Computed values

Within PBEsol, a (110) film of TiFe (about 12 Å thick, with Ru for the outermost Fe) is found to have a density of states within about 0.2 eV of the Fermi level of 0.626 states/eV per atom.
The (11-20) surface of TiTaSi2 [R-3m] (7.2 Å film) was studied in r²SCAN, where its density of states within about 0.2 eV of the Fermi level equals 0.683 states/eV per atom.
Within PBEsol, TiHfCN(11-20) surface [R-3m] (6.3 Å film) is found to have a density of states within about 0.2 eV of the Fermi level of 0.460 states/eV per atom.
Ti4Al2CN(11-20) surface [P-3m1] (4.5 Å film) was studied in PBE, where its density of states within about 0.2 eV of the Fermi level equals 0.793 states/eV per atom.